[PBEsol] NiB4(11-20) (No. 166), 7.2-Å-thick slab: surface energy = 2.48 J/m²
[PBEsol] BaSr8Ca4 (I4/m): density of states within about 0.4 eV of the Fermi level = 1.405 states/eV per atom, shear modulus (Hill average) = 6.48 GPa, Young's modulus (Hill average) = 16.75 GPa, elastic constant C11 = 18.12 GPa, elastic constant C12 = 10.55 GPa, elastic constant C13 = 11.84 GPa
[BEEF-vdW] IrNiSe4 (C2/m), S substituting for Se (next to 2 Ir and 1 Ni), 1 in 24: substitution energy = -0.07 eV
[HSE06] chalcopyrite MgSiP2: calculated widest gap near the Fermi level = 2.024 eV, calculated gap between filled and empty levels = 2.024 eV [observed: band gap = 2.03 eV (chalcopyrite)]
[BEEF-vdW] Rh3Ir3Mo2 (No. 187), neutral vacant Mo site (Va_Mo) (site 2 of 2), relative to the pure elements, supercell of 24 atoms (remark: doubtful: it includes the strain energy of another functional's geometry): defect formation energy = 2.20 eV
[PBEsol] InGaSSe (P2/m), Pb substituting for In, 1 in 8: lattice constant a = 4.434 Å, lattice constant b = 3.868 Å, lattice constant c = 10.61 Å, mean distance from the doped site to its 4 nearest neighbours = 2.819 Å, change in volume per atom = -2.884 %
[PBEsol] ScPtAl (Pnma), (001) surface, 7.5 Å film: density of states within about 0.2 eV of the Fermi level = 0.613 states/eV per atom
[HISS] IrNb, (101) film, about 9 Å thick, with vanadium in place of the outermost niobium: density of states within about 0.2 eV of the Fermi level = 0.438 states/eV per atom, spin polarisation near the Fermi level = -2.16 %, largest spin moment on one atom = 2.261 μB